(110) Cu1 La1 Pd1 Y1 surface (F-43m), 10.0 Å film | r²SCAN+SOC (remark: doubtful) | electronic density of states near the Fermi level (within about 0.2 eV): 0.702 states/eV per atom
(101) Au1 Pt1 surface (P4/nmm), 10.6 Å film | WC | electronic density of states near the Fermi level (within about 0.2 eV): 0.819 states/eV per atom
(110) Ge1 Ir1 Sr2 surface (Amm2), 9.5 Å film | r²SCAN | electronic density of states near the Fermi level (within about 0.2 eV): 0.537 states/eV per atom
(010) Gd1 Si1 surface (Pnma), 7.7 Å film | HISS | electronic density of states near the Fermi level (within about 0.2 eV): 0.259 states/eV per atom | near-E_F spin polarization: 68.35 % | maximum local spin moment: 7.317 μB
(101) Ru3 Si2 Ta1 surface (P4/mmm), 11.1 Å film | r²SCAN+SOC | electronic density of states near the Fermi level (within about 0.2 eV): 0.464 states/eV per atom
(010) In1 Ni4 Sb1 surface (Cmcm), 8.7 Å film | v2-sregTM | electronic density of states near the Fermi level (within about 0.2 eV): 0.865 states/eV per atom
Bi3 La1, (100)-oriented film, about 9 Å thick ({110} on the underlying tetragonal axes), with Sb for the outermost Bi | r²SCAN | electronic density of states near the Fermi level (within about 0.2 eV): 0.511 states/eV per atom
Au2 Bi1 Sn1, (001)-oriented film, about 8 Å thick ({10-10} on the underlying hexagonal axes) | LDA (VWN) | electronic density of states near the Fermi level (within about 0.2 eV): 0.470 states/eV per atom